DFT results

| Compound | Symmetry | Case | Functional | Remark | Result |
|---|---|---|---|---|---|
| scheelite-type YVO₄ | - | Te substituting for Y, 1 in 4 | r2SCAN | - | substitution energy 9.6 eV |
| GeSiCSn | Pmc21 | P substituting for Si, 1 in 8 | HSE06 | - | electronic DOS in a window of about ±0.4 eV centered on the Fermi energy 0.109 states/eV per atom |
| RuAl₅ | I4/mcm | neutral vacancy on the Al sublattice (2-fold site), 24-atom cell, Ru-rich | HSE06 | doubtful: it includes the strain energy of another functional's geometry | ΔEf 1.9 eV |
| RbAgO₂(100) surface | C2/c | 9.8 Å film | HSE06 | - | average nearest-neighbour interatomic distance 2.197 Å; geometric slab thickness excluding atomic radii 8.923 Å; shortest nearest-neighbor distance 1.976 Å |
| TiAlN2 | I-42d | neutral Ti-on-Al antisite, 32-atom cell, from the pure elements | HSE06 | doubtful: it includes the strain energy of another functional's geometry | ΔEf -1.4 eV |
| Cs2PdS2 | Immm | (010) surface, 7.4 Å film | mTASK | - | theoretical band gap 1.9 eV |
| Ga₃Al₃Sb₂PAs₃(010) surface | Cm | 18.4 Å film | HSE06 | - | surface formation energy 0.6 J m⁻² |
| Ag3O4 | - | (010) film, about 9 Å thick | r2SCAN | - | work function 6.2 eV |
| Ti₁₂FeCo₃ | C2/m | - | PBEsol | - | enthalpy of formation -0.2 eV atom⁻¹ |
| RbCl₂ | I4/mmm | neutral Ar interstitial, 30-atom cell, Rb-rich | vdW-DF3-opt2 | - | ΔEf 0.1 eV |
| K₂AgAuS₂(010) surface | C2/m | 6.3 Å film | TM | - | ionisation energy 4.8 eV |
| Rb₂PdO₂(010) surface | Cmc2₁ | 22.3 Å film | MS1 | - | ionisation energy 1.7 eV |
| Ni2CuAl2 | R3m | - | EAM (force field) | doubtful: it relaxed to a cell whose proportions differ from the given one's by over 8% | G_VRH 25.93 GPa; E_VRH 68.80 GPa; elastic modulus C11 105.9 GPa; elastic modulus C12 46.49 GPa; elastic modulus C13 39.60 GPa; elastic modulus C33 134.3 GPa |
| CsLaSTe(112̄0) surface | R3m | 8.9 Å film | PBEsol | - | surface formation energy 0.5 J m⁻² |
| Ba₃Cr₂S₆ | R3̄c | neutral native Ba interstitial, 44-atom cell | vdW-DF2 | not the ground state | theoretical largest eigenvalue gap in the neighborhood of the Fermi level 0.393 eV; theoretical energy gap between occupied and unoccupied states 0.393 eV |
| HfCoGe(001) surface | Pnma | 7.1 Å film | HISS | doubtful: it includes the strain energy of another functional's geometry | surface formation energy 2.6 J m⁻² |